Simulation summary

We ran r2SCAN meta-GGA on BaZn2Al2 (space group P4/nmm, tetragonal) and found that its density is 4.76 g/cm³, its energy above competing phases is 28 meV/atom, its cohesive energy is 2.69 eV/atom and its states at Fermi level is 0.44 per eV per atom.